Calculated properties

- near-interface Ga dangling bond (N3 backbonds) + OH, Si3N4 on polar Al0.25Ga0.75N, within Al0.25Ga0.75N at 0.6 Å from interface 1, formed by Si3N4 and the metal-polar (0001) surface of Al0.25Ga0.75N: HSE06 (remark: one site in one model; a metastable level; the glass itself may hold the carrier; a lower structure may be missing; the passivant also bonds to other atoms; the carrier is trapped on other atoms nearby; its depth differs with its charge; this method missed its lab check) Fermi level position above the Al0.25Ga0.75N VBM where the stable charge state changes between +2 and 0 0.85 eV, Fermi level position above the Al0.25Ga0.75N VBM where the stable charge state changes between +1 and 0 0.64 eV
- Al substituting for Si near the SiO2/Al0.25Ga0.75N interfaces on both polar faces, amorphous SiO2 on Al0.25Ga0.75N(000-1) (N face), interface no. 2, 1.3 Å from the interface into the SiO2, nearest neighbours 1 N + 3 O: r2SCAN (remark: one site in one model; the same calculation in HSE06 missed its lab check) Fermi level position above the Al0.25Ga0.75N VBM where the stable charge state changes between 0 and -1 0.36 eV
- N-on-O substitution close to the Al2O3/Al0.25Ga0.75N(0001) heterointerface, a-Al2O3/Al0.25Ga0.75N(000-1) N-face, interface 2, 1.7 Å into the a-Al2O3, site bonded to 3 Al: TASK (remark: one site in one model; a metastable level in HSE06; the glass itself may hold the carrier; includes a wider rearrangement of the stack; not converged with the cell's size; the same calculation in HSE06 missed its lab check) Fermi level position above the Al0.25Ga0.75N VBM where the stable charge state changes between +2 and +1 0.37 eV